{"compound": "amorphous Si3N4 with 4.3 NH2 and 4.3 NH per nm²", "system": "reaction NH2* + H2O2 → OOH* + NH3 (surface group's replacement), 1.16 nm² cell", "method": "r2SCAN+rVV10", "remark": "one patch of a glass that a learned potential made", "ΔZPE‡ relative to the adsorbed pre-reaction complex [eV]": 0.02, "vibrational zero-point contribution to the saddle-point energy relative to the reactants at infinite separation [eV]": 0.11, "zero-point correction to the adsorption energy of the unreacted molecule [eV]": 0.09}
{"compound": "α-cristobalite SiO₂(101), θ(F) = 4.9 nm⁻²", "system": "ligand transfer F* + CCl4 → Cl* + CFCl3, which hands Cl to a top Si atom (originally bonded to 3 O and 1 F), simulation cell with a 1.63 nm² cross-section parallel to the surface", "method": "r2SCAN+rVV10", "remark": "the saddle may be that of another motion", "change in zero-point energy from the adsorbed state to the transition state [eV]": -0.01, "difference in zero-point vibrational energy between the transition state and the separated reactants [eV]": 0.00}
{"compound": "(111)-oriented germanium in which every top surface atom carries one H atom", "system": "etch step (*Ge)2GeF2 + H2O(g) → (*Ge)GeF2(OH) + *GeH (H2O breaking the Ge-Ge back bond; once the site has reacted with 1 HF), computational cell spanning 1.25 nm² in the surface plane", "method": "r2SCAN+rVV10", "vibrational zero-point correction to ΔE‡ with respect to the pre-reaction adsorption complex [eV]": -0.13, "transition-state ZPVE relative to that of the separated reactants [eV]": -0.05, "ΔZPE for reactant adsorption [eV]": 0.07, "ZPE correction to the reaction energy (separated reactants → product) [eV]": -0.01}